Simulation summary

compound, symmetry, case, functional, remark, Voronoi spin population of the atom [electrons]
diamond cubic Si, Fd-3m, "B on Si's site next to interstitial Si, charge 0, spin 1/2, about Cs symmetry, nucleus: Si with 1 B at 2.02 Å and 3 Si at 2.35 to 2.38 Å, 2.02 Å from the atom with the most spin", PBEsol on HSE06 geometries, this charge is never the stable one, 0.015